With LAK on r²SCAN geometries, we obtain for an O atom (bonded to 2 In and 1 Ga; to 3 In and 1 Ga without the defect; 3.65 Å from the defect) at interstitial H (charge -1; as H on metal; nearest metals Ga at 1.8 Å, In at 1.9 Å, Ga at 2.7 Å, Zn at 3.0 Å and In at 3.1 Å) in InGaZnO4 in the amorphous state (remark: such values missed their lab check; a learned potential made the glass; usually not the lowest form at this charge) an electric quadrupole coupling constant C_Q of the O-17 nucleus of 4.67 MHz.
Calculations on an O atom (bonded to 1 In, 2 Ga and 1 Zn; 2.72 Å from the defect) at interstitial H (charge +1; as a hydroxyl; nearest metals Ga at 2.5 Å, In at 2.7 Å, Zn at 2.7 Å, In at 2.9 Å and Ga at 2.9 Å) in amorphous mixed oxide of indium, gallium and zinc in the atomic proportions 1:2:1 with DFT (r2SCAN) (remark: such values missed their lab check; a learned potential made the glass) yield an electric quadrupole coupling constant C_Q of the O-17 nucleus of 4.54 MHz and a η (EFG) of 0.35.